Measurements on SiC (P63mc) find an electron mass of 0.36 m_e (4H, conductivity). We ran DFT (LDA) on 4H-SiC and found that its electron effective mass is 0.36 m_0.
We ran DFT (PBE) on ordered In₀.₂Al₀.₈P₀.₅Sb₀.₅ [Cm, No. 8] and found that its electron effective mass is 0.13 m_0.
When BaMnAsCl [Cm, No. 8] is calculated with DFT (LDA), the electron effective mass is 0.88 m_0.
We ran DFT (PBE) on rutile NiF₂ (+0.8% biaxial strain parallel to (001)) and found that its electron effective mass is 2.15 m_0.
When TaSbO₅ [P1, No. 1] (P1 site ordering, fraction of unlike pairs = 67%) is calculated with WC, the electron effective mass is 0.48 m_0.
When Ga₂AlAs₃ [Cm, No. 8] is calculated with DFT (PBE), the electron effective mass is 0.04 m_0.
When Sr3Hf2SnO9 [P-3m1] (+0.8% biaxial strain in the (0001) plane) is calculated with WC, the electron effective mass is 0.38 m_0.
When Mg2SnSiO6 [R3] (-1.5% biaxial strain in the (0001) plane) is calculated with PBEsol+D3(BJ), the electron effective mass is 0.40 m_0.
We ran DFT (PBEsol) on BeZnSnGeP₄ [I-4, No. 82] and found that its electron effective mass is 0.44 m_0.
We ran LAK on Li4ZrTiSi2O10 [P4mm] (-1.2% biaxial strain in the (001) plane) and found that its electron effective mass is 2.39 m_0.
When Hf3TiO8 [C222] (+2% biaxial strain in the (001) plane, other dimensions held) is calculated with DFT (PBE) (remark: doubtful), the electron effective mass is 1.12 m_0.
We ran MS2 on Ga₂AlBAs₄ [Pm, No. 6] (-1.5% uniaxial deformation along [100]) and found that its electron effective mass is 0.21 m_0.